First-principles data

Formula & Space group & Functional & Formation energy from the elements [eV/atom] \\
\hline
tetragonal AgYSe$_{2}$ & P$\bar{4}$2$_{1}$m & r2SCAN & -1.44 \\
monoclinic SbNF$_{8}$ & Cm & r²SCAN+D4 & -1.65 \\
orthorhombic Ti$_{2}$O$_{3}$F & Amm2 & r²SCAN+rVV10 & -3.40 \\
monoclinic PtSeS & C2/m & r²SCAN+rVV10 & -0.43 \\
tetragonal Zr$_{2}$Ge & I4/mcm & PBEsol & -0.81 \\
rhombohedral Ga$_{3}$Hg & R$\bar{3}$m & PBEsol & 0.04 \\
trigonal Ta$_{2}$CSb$_{2}$ & P$\bar{3}$m1 & r²SCAN+rVV10 & -0.35 \\
CeOs4P12 & Im-3 & r2SCAN & -0.72 \\
tetragonal BeLa$_{2}$CO & I4mm & r²SCAN+rVV10 & -1.26 \\
KTaSiO5 & Cm & PBE0 & -2.82 \\
Rb4TiO4 & I-4 & r2SCAN & -2.13 \\
Ba3Y(PO4)3 & R3c & r2SCAN & -3.16 \\